First-principles data

Calculations on Al2 Ga2 S3 Se2 Te1 (space group P1) with GW (G₀W₀@r2SCAN) yield a theoretical band gap of 3.25 eV. With PBEsol, we obtain for Bi1 In1 Na2 Te4 (space group P2/m) (remark: doubtful: the gap is so narrow that the bands may be crossed or inverted) a theoretical band gap of 0.08 eV.